r²SCAN ΔSCF on r²SCAN+rVV10 geometries gives a C atom (in C2H6N; bonded to 3 H and N; one of 2 alike) of reacted ZrCp(NMe2)3 (split into C9H17N2Zr (on Ir) and C2H6N (on Ir)) on adsorbate-free Ir(111) (coverage 0.98 per nm²) (remark: its lab check passed, but had no case like this; other products may be lower) a core-level C 1s binding energy (from the Fermi level, calibrated to one measured line) of 285.07 eV.
HSE06 ΔSCF on r²SCAN+rVV10 geometries predicts that a C atom (bonded to 2 H, N and C) of gaseous (ethyldimethylamine)trihydridoaluminium (AlH3(NEtMe2)) (isolated molecule) (remark: its lab check passed, but lacked some of these elements) has a core-level C 1s binding energy (from the vacuum level, calibrated to one measured line) of 292.10 eV and a core-level C 1s binding-energy shift (relative to C bonded to 4 H in gaseous CH4) of 1.26 eV.
PBEsol ΔSCF on r²SCAN+rVV10 geometries predicts that a C atom (bonded to H, 2 C and Co; one of 5 alike) of intact adsorbed CoCp(CO)2 on bare Ru(0001) (coverage 0.99 per nm²) (remark: its lab check passed, but had no case like this; at best metastable, as a reacted form is lower) has a core-level C 1s binding energy (from the Fermi level, calibrated to one measured line) of 284.49 eV.
PBEsol ΔSCF on r²SCAN+rVV10 geometries gives a C atom (in C9H24HfN3; bonded to 3 H and C; one of 3 alike) of the adsorbed product of the step O-H* + Hf(NEtMe)4 → O-Hf(NEtMe)3* + HNEtMe on OH-terminated α-cristobalite SiO2(101) bearing 4.9 single Si–OH groups per square nanometer (coverage 0.61 per nm²) (remark: its lab check passed, but had no case like this; the product may have lower forms) a core-level C 1s binding energy (from the vacuum level of the adsorbate-free surface, calibrated to one measured line) of 289.88 eV.
PBEsol ΔSCF on r²SCAN+rVV10 geometries predicts that a C atom (in C10H9Ru; bonded to H, 2 C and Ru, and to Ru of the surface) of reacted RuCp2 (split into C10H9Ru (on Al and Ru) and H (on Ru)) on clean RuAl(110) (coverage 1.00 per nm²) (remark: its lab check passed, but had no case like this; other products may be lower) has a core-level C 1s binding energy (from the Fermi level, calibrated to one measured line) of 284.63 eV.
r²SCAN ΔSCF on r²SCAN+rVV10 geometries predicts that a C atom (in C3H9Si; bonded to 3 H and Si; one of 3 alike) of the adsorbed product of the step N-H* + SiMe3(NMe2) → N-SiMe3* + HNMe2 on silicon (100) surface (2×1) whose dimers each carry one hydrogen atom and one NH2 group, with all the groups on the same side of the row (coverage 0.85 per nm²) (remark: its lab check passed, but had no case like this; the product may have lower forms) has a core-level C 1s binding energy (from the vacuum level of the adsorbate-free surface, calibrated to one measured line) of 288.76 eV.
HSE06 ΔSCF on r²SCAN+rVV10 geometries predicts that a C atom (bonded to 3 H and Si; one of 3 alike) of intact adsorbed SiMe3(NMe2) on amorphous HfO2 with 6.7 F atoms/nm² (coverage 0.84 per nm²) (remark: its lab check passed, but had no case like this; one small patch, and a learned potential made the glass; the surface is metastable, as it has a lower form) has a core-level C 1s binding energy (from the vacuum level of the adsorbate-free surface, calibrated to one measured line) of 290.30 eV.
PBEsol ΔSCF on r²SCAN+rVV10 geometries gives a C atom (bonded to 3 H and N; one of 5 alike) of intact adsorbed HfCp(NMe2)3 on clean m-ZrO2(-111) (coverage 0.75 per nm²) (remark: its lab check passed, but had no case like this) a core-level C 1s binding energy (from the vacuum level of the adsorbate-free surface, calibrated to one measured line) of 290.22 eV.
r²SCAN ΔSCF on r²SCAN+rVV10 geometries predicts that a C atom (bonded to 3 H and N; one of 2 alike) of gaseous 1,1-dimethylhydrazine (Me2NNH2) (isolated molecule) has a core-level C 1s binding energy (from the vacuum level, calibrated to one measured line) of 291.26 eV, a core-level C 1s binding-energy shift (relative to C bonded to 4 H in gaseous CH4) of 0.42 eV, an initial-state part of the C 1s shift (relative to C bonded to 4 H in gaseous CH4) of 0.91 eV and a final-state (screening) part of the C 1s shift (relative to C bonded to 4 H in gaseous CH4) of -0.49 eV.
HSE06 ΔSCF on r²SCAN+rVV10 geometries predicts that a C atom (in C3H9Si; bonded to 3 H and Si; one of 3 alike) of reacted SiHMe3 (split into C3H9Si (on N) and H (on Si)) on amorphous Si3N4 with NH2 and NH surface densities of 4.3 and 4.3 nm⁻², respectively (coverage 0.86 per nm²) (remark: its lab check passed, but had no case like this; one small patch, and a learned potential made the glass; the surface is metastable, as it has a lower form; other products may be lower) has a core-level C 1s binding energy (from the vacuum level of the adsorbate-free surface, calibrated to one measured line) of 288.64 eV.
HSE06 ΔSCF on r²SCAN+rVV10 geometries gives a C atom (bonded to 3 H and N; one of 2 alike) of intact adsorbed SiMe3(NMe2) on hydroxylated (001) face of anatase-phase TiO2 bearing 4.7 terminal OH groups per square nanometer (coverage 0.78 per nm²) (remark: its lab check passed, but had no case like this; the real surface's full reconstruction is left out; at best metastable, as a reacted form is lower) a core-level C 1s binding energy (from the vacuum level of the adsorbate-free surface, calibrated to one measured line) of 290.63 eV.
r²SCAN ΔSCF on r²SCAN+rVV10 geometries gives a C atom (bonded to 3 C and Ir) of gaseous (1,5-cyclooctadiene)(ethylcyclopentadienyl)iridium (Ir(EtCp)(cod)) (isolated molecule) (remark: its lab check passed, but lacked some of these elements) a core-level C 1s binding energy (from the vacuum level, calibrated to one measured line) of 290.18 eV, a core-level C 1s binding-energy shift (relative to C bonded to 4 H in gaseous CH4) of -0.66 eV, an initial-state part of the C 1s shift (relative to C bonded to 4 H in gaseous CH4) of 1.32 eV and a final-state (screening) part of the C 1s shift (relative to C bonded to 4 H in gaseous CH4) of -1.98 eV.
RPBE ΔSCF on r²SCAN+rVV10 geometries gives a C atom (bonded to 3 H and C) of intact adsorbed EtSH on clean TiN(100) (coverage 0.86 per nm²) (remark: its lab check passed, but had no case like this; the hole is probably overscreened in this small cell) a core-level C 1s binding energy (from the Fermi level, calibrated to one measured line) of 286.37 eV.
PBEsol ΔSCF on r²SCAN+rVV10 geometries gives a C atom (bonded to 3 H and N; one of 2 alike) of gaseous 1-dimethylamino-2-propanol (Hdmap) (isolated molecule) a core-level C 1s binding energy (from the vacuum level, calibrated to one measured line) of 291.44 eV and a core-level C 1s binding-energy shift (relative to C bonded to 4 H in gaseous CH4) of 0.60 eV.
PBEsol ΔSCF on r²SCAN+rVV10 geometries gives a C atom (bonded to H and 2 C, and to 2 W of the surface; C-C 1.44 to 1.45 Å, C-surface W 2.56 to 2.57 Å) of intact adsorbed PhSH on adsorbate-free W(110) (coverage 0.88 per nm²) (remark: its lab check passed, but had no case like this; at best metastable, as a reacted form is lower) a core-level C 1s binding energy (from the Fermi level, calibrated to one measured line) of 284.54 eV.
PBEsol ΔSCF on r²SCAN+rVV10 geometries predicts that a C atom (in C4H9S; bonded to 2 H, C and S) of reacted BuSH (split into C4H9S (on Mo) and H (on Mo)) on Mo(110), with half a layer of O in threefold hollows (2×1) (coverage 0.89 per nm²) (remark: its lab check passed, but had no case like this; other products may be lower) has a core-level C 1s binding energy (from the Fermi level, calibrated to one measured line) of 284.67 eV.